Compound & System & Method & Remark & Result \\
\hline
amorphous ternary oxide containing indium and gallium in a mole ratio of 1 to 5 & Ga atom (bonded to 4 O; 3.41 Å from the defect) at an O vacancy holding one H (charge -1; as H on metal; the missing O was bonded to 1 In and 2 Ga; nearest metals Ga at 1.8 Å, In at 2.1 Å, Ga at 2.1 Å, Ga at 3.4 Å and Ga at 3.6 Å) & HSE06 on r2SCAN geometries & such values missed their lab check; a learned potential made the glass; metals trap two of the electrons, and in HSE06 such forms are almost never as stable as charge +1 & ⁷¹Ga C_Q -22.5 MHz \\
amorphous ternary oxide containing gallium and zinc in a mole ratio of 5 to 1 & Ga atom (bonded to 4 O at 1.82 to 1.91 Å), defect-free, melt-quenched sample 8 & LAK on r2SCAN geometries & such values missed their lab check; a learned potential made the glass & ⁷¹Ga C_Q 20.9 MHz \\
amorphous ternary oxide containing indium and gallium in a mole ratio of 1 to 2 & Ga atom (neighbours O at 1.86, 1.88 and 1.94 Å; H at 1.54 Å; nearest metal Ga at 3.12 Å; 1.54 Å from the defect) at interstitial H (charge -1; as H on metal; nearest metals Ga at 1.5 Å, Ga at 2.5 Å, Ga at 3.0 Å, Ga at 3.1 Å and Ga at 3.3 Å) & HSE06 on r2SCAN geometries & such values missed their lab check; a learned potential made the glass; usually not the lowest form at this charge & ⁷¹Ga C_Q -33.1 MHz; asymmetry parameter of the nuclear quadrupole interaction 0.82 \\